Simulation summary

DFT (PBEsol) predicts that the magnesium zinc oxide Mg3Zn4O7 in R3m (under biaxial strain of +3% in the (0001) plane) has a volume of 12.3 Å³/atom.
DFT (PBEsol) predicts that PdPtGeSi in Pmn21 has a volume of 15.4 Å³/atom.